PtVS2Se2 [C2/m], 2D slab, 1 monolayer by PBEsol+DMFT -> max. long-lived d moment (PM state) 0.742 μ_B, maximum short-time (τ = 0) d-shell moment 1.920 μ_B, ratio of the quasiparticle effective mass to the band mass 1.775
FeCaPN [P4/nmm] by PBEsol+DMFT -> max. long-lived d moment (PM state) 0.158 μ_B, maximum short-time (τ = 0) d-shell moment 1.619 μ_B, ratio of the quasiparticle effective mass to the band mass 1.275
VMoS2Se2 [P-6m2] by PBEsol+DMFT -> max. long-lived d moment (PM state) 0.539 μ_B, maximum short-time (τ = 0) d-shell moment 1.829 μ_B
CrSb3S8 [R-3m], neutral S vacancy (next to 3 Sb), cell size N_atoms = 24 by PBEsol+DMFT -> max. long-lived d moment (PM state) 2.496 μ_B, maximum short-time (τ = 0) d-shell moment 2.933 μ_B